| compound | case | theory | remark | principal ²⁷Al hyperfine value (smallest in size) [MHz] | principal ²⁷Al hyperfine value (middle in size) [MHz] | principal ²⁷Al hyperfine value (largest in size) [MHz] |
|---|---|---|---|---|---|---|
| wurtzite aluminum nitride | Hf-for-Al substitution next to a Si-for-Al substitution (Hf_Al–Si_Al), charge -1, spin 1/2, about Cs symmetry, nucleus: Al with 4 N at 1.86 to 1.89 Å, 3.36 Å from the atom with the most spin, mean of 2 alike | HSE06 | the isotropic part lacks core polarization | 23.5 | 23.9 | 27.9 |